Calculated properties

Task: estimate the DFT (r2SCAN) result for NbMnSi (Pnma).
Answer: formation energy -0.61 eV/atom

Task: estimate the DFT (r2SCAN) result for NbFeNi$_{4}$ (F-43m).
Answer: formation energy -0.13 eV/atom